Simulation summary

N12 predicts that a (11-20)-oriented surface of hexagonal SrCuGe (P6_3/mmc) (8.3 Å thick film) has a work function Φ of 3.1 eV.